Calculations on an ordered alloy with Be substituting for 1 of 8 Ga atoms in gallium monoarsenide [F$\bar{4}$3m, #216] (cell formula Ga$_7$BeAs$_8$, SG F$\bar{4}$3m, charge 0, tensile axis [111], other σ$_{ij}$ = 0) with r2SCAN yield a bond distance r_Be–As (bond with the largest elongation, ε$_{tensile}$ = 12.5%) of 2.655 Å, a bond distance r_Be–As (bond with the largest elongation, ε$_{tensile}$ = 13.1%) of 2.752 Å, a bond distance r_Be–As (bond with the largest elongation, ε$_{tensile}$ = 13.7%) of 2.840 Å, a bond distance r_Be–As (bond with the largest elongation, ε$_{tensile}$ = 15%) of 3.040 Å and a bond distance r_Be–As (bond with the largest elongation, ε$_{tensile}$ = 17.5%) of 3.403 Å.